Calculated properties

Formula	Case	Functional	Remark	ΔE<sub>tot</sub> w.r.t. AbA BcB stacking at an applied E-field of 2 V/nm [meV per unit cell]
a parallel bilayer of MoSe2 midway between AbA BcB and AbA CaC stacking	sites lettered from the bottom, anions in capitals, in an applied vertical field D/ε0, positive upward, atoms held fixed	rev-vdW-DF2	not checked against measurements	16.80
bilayer of WSSe (Se-W-S from the bottom) on WSSe (S-W-Se from the bottom) midway between AbA BcB and AbA CaC stacking	stacking listed bottom to top, anions in uppercase, under an out-of-plane electric field D/ε0, positive pointing up, fixed atomic positions	r²SCAN+rVV10	not checked against measurements	12.31